Within HISS, Al2 As1 Ga2 P2 Sb1 (Cmm2, No. 35) is found to have a compression modulus of 81 GPa.